DFT results

crystal  symmetry  system  theory  remark  result
wurtzite ZnO  P63mc  Ag on Zn's site next to In on Zn's site, in its lowest form at each charge  HSE06  not checked against measurements  lowest diagonal component of the elastic dipole tensor in its principal axes, for charge state +1 and a Fermi level at the valence band edge (positive if it swells the crystal) 9.8 eV; intermediate principal double-force moment of the defect (elastic dipole, positive = expansive), charge +1, Fermi level at the top of the valence band 13.0 eV; highest principal component of the elastic dipole tensor, P_max (charge state +1, Fermi level at the valence band maximum, positive for expansion of the host) 17.5 eV
amorphous indium gallium zinc oxide with an atomic ratio of In:Ga:Zn = 3:1:2  -  O atom (neighbours Ga at 1.87 Å (which has 4 O), In at 2.10 Å (5 O), In at 2.21 Å (6 O); 2.52 Å from the defect) at an O vacancy with one H 2.8 Å away (charge -1; as H on metal; the missing O was bonded to 2 In, 1 Ga and 1 Zn; the metals nearest to the vacant site are In at 1.5 Å, In at 2.1 Å, Zn at 2.2 Å, Ga at 2.2 Å and Ga at 3.4 Å)  HSE06 on r2SCAN geometries  such values missed their lab check; a learned potential made the glass; metals trap two of the electrons, and in HSE06 such forms are almost never as stable as charge +1  ¹⁷O quadrupolar coupling constant C_Q 5.06 MHz; ηQ 0.46
bare (-111) surface of monoclinic ZrO2  -  surface Zr atom (bonded to 6 O, and to O of the adsorbate; 1.3 Å below the adsorbate-free surface's top heavy atom) beside intact adsorbed H2O, coverage 0.75 per nm²  r2SCAN ΔSCF on r2SCAN+rVV10 geometries  its lab check passed, but had no case like this; at best metastable, as a reacted form is lower; less sure for a transition metal in a compound  ΔEB(Zr 3d5/2) relative to the substrate line 0.08 eV; initial-state component of the Zr 3d5/2 binding energy shift with respect to the substrate line -0.04 eV; final-state term of ΔEB(Zr 3d5/2) relative to the substrate peak 0.12 eV
near-interfacial H_i defect in an a-La2O3/a-SiO2 stack  -  1.6 Å into the amorphous La2O3 from interface 2, bonded to 1 La + 1 O at charge +1, bonded to 3 La at charge -1  r2SCAN  one site in one model; a metastable level in HSE06; the H stays a proton, with its electrons on the stack's own atoms; the same calculation in HSE06 missed its lab check  (0/-1) charge transition level above the a-La2O3 VBM 1.15 eV
Ni2Al3  No. 164  D513 structure, in tension along [2-1-10], other stresses relaxed  PBEsol  -  true stress in tension at 1% strain 2.20 GPa; true stress in tension at 2.5% strain 5.37 GPa; true stress in tension at 5% strain 10.3 GPa; true stress in tension at 7.5% strain 14.6 GPa; true stress in tension at 10% strain 18.2 GPa; true stress in tension at 12.5% strain 21.0 GPa
non-crystalline InGaZnO4  -  In atom (neighbours O at 2.08, 2.12, 2.14 and 2.20 Å; nearest metal Ga at 3.01 Å; 5.13 Å from the defect) with the most spin in its sphere at an O vacancy holding one H (charge 0; as H on metal; the missing O was bonded to 2 Ga and 2 Zn; nearest metals Zn at 1.7 Å, Zn at 2.0 Å, Ga at 2.2 Å, Ga at 2.4 Å and Zn at 3.4 Å)  LAK on r2SCAN geometries  a learned potential made the glass; this form is never the stable one in HSE06  spin-up minus spin-down s-electron count in the atomic PAW sphere 0.045 electrons; spin-up minus spin-down p occupancy of the atom's PAW sphere 0.072 electrons; spin-up minus spin-down d occupation in the atom's PAW sphere 0.015 electrons
α-alumina  No. 167  magnesium-carbon pair (Mg_Al–C_Al), charge +3, spin 3/2, about C1 symmetry, nucleus: Al with 6 O at 1.83 to 2.02 Å, 2.02 Å from the atom with the most spin  r2SCAN on HSE06 geometries  the ground state is unsure; the isotropic part lacks core polarization  isotropic ²⁷Al HFCC -10.9 MHz; b(²⁷Al) = (A∥ − A_iso)/2 -0.14 MHz
regular silicon–oxygen bond near the interface of nitrided SiO2 on silicon(001)  -  0.9 Å into the amorphous SiO2 from interface 1, total charge 0, reaction: among the atoms of Si-O + H2O, a step that breaks O-H and forms Si-O and O-H  HISS + transition-state theory with a kT/h prefactor  one path at one site in one model; a more direct path may be much lower; a higher saddle may be missing; the reactants have a lower arrangement; not checked against measurements  common logarithm of the forward rate coefficient in s⁻¹, with zero-point correction, at 125 °C -15.1; common logarithm of the forward rate coefficient in s⁻¹, with zero-point correction, at 400 °C -3.5
non-crystalline In-Ga oxide of metal composition In:Ga = 1:5  -  O atom (bonded to 1 In and 2 Ga at 1.86 to 2.10 Å), defect-free, quenched sample 7  r2SCAN  such values missed their lab check; a learned potential made the glass  ¹⁷O quadrupolar coupling constant C_Q 4.58 MHz; ηQ 0.76
amorphous Ga2O3  -  O atom (bonded to 3 Ga; 3.14 Å from the defect) at an O vacancy holding one H (charge -1; as H on metal; the missing O was bonded to 3 Ga; nearest metals Ga at 1.5 Å, Ga at 1.8 Å, Ga at 2.2 Å, Ga at 3.3 Å and Ga at 3.4 Å)  LAK on r2SCAN geometries  such values missed their lab check; a learned potential made the glass; metals trap two of the electrons  ¹⁷O quadrupolar coupling constant C_Q 4.56 MHz
perovskite-type BaZrO3 with 1 Zn on the Zr sublattice and 1 vacancy on the O sublattice per 8 formula units  -  lowest arrangement found, stress-free, space group Cm, pseudocubic axes a ≤ b ≤ c  r2SCAN+rVV10  not checked against measurements; its symmetry isn't settled; includes local shifts around the defects  mean Zr polar displacement along the a axis 0.000 angstrom; average polar shift of Zr in the b direction 0.000 angstrom; average polar shift of Zr in the c direction 0.046 angstrom
reaction AlH3(N(CH3)3)* → AlH2(N(CH3)3)* + H* on Al-terminated θ-CuAl2(001) precovered with 6.2 I per nm²  -  1.46 nm² cell  rev-vdW-DF2  this method missed its lab check on clean surfaces' barriers; the layer rearranges into a higher form than its reference, and a lower one may exist  ETS − EIS, with the adsorbed reactant as initial state 0.54 eV
Cl occupying the oxygen site in a-In2O3  -  at an O site originally bonded to In at 2.10 Å, In at 2.18 Å, In at 2.21 Å, In at 2.22 Å, Fermi level at the conduction band minimum, against ½Cl2 and ½O2  HSE06 (relaxed in HSE06)  a learned potential made the glass; not checked against measurements; one site in one model; includes a lasting rearrangement of the glass  ΔEf (charge +1) 0.85 eV
gallium arsenide  No. 216  fluorine interstitial at the As-core Lomer edge dislocation, Burgers vector 1/2⟨110⟩, line along ⟨110⟩, glide plane (001), core structure: 5/7 ring, one defect per 16.0 Å of line  HSE06 on r2SCAN geometries  the same calculation in r2SCAN missed its lab check in Si; includes the potential of a charged line, which depends on the cell; the crystal between the cell's cores is strongly sheared  defect–dislocation binding energy at EF = EV + 0.28 eV, positive for attraction 1.40 eV; defect–dislocation binding energy at EF = EV + 0.69 eV, positive for attraction 1.40 eV
wurtzite-type Zn0.67Mg0.33O containing 2.08 at.% substitutional sulfur on an anion basis  -  stress-free, one quasi-random Zn32Mg16O47S cell, uniform polarization reversal through the layered hexagonal structure  PBEsol  the same calculation in r2SCAN+rVV10 missed its lab check; real films switch at far lower fields  intrinsic coercive field from max. dE/dP along the path, forward switching 12.8 MV/cm; theoretical intrinsic coercivity from the steepest slope of the polarization-reversal path, backward 11.9 MV/cm
Mo(PF3)3* → Mo(PF3)2* + PF3* on the Si-terminated (10-11) surface of hexagonal MoSi2  -  -  r2SCAN+rVV10//rev-vdW-DF2  the same calculation in rev-vdW-DF2 missed its lab check  ETS − EIS, with the adsorbed reactant as initial state 1.84 eV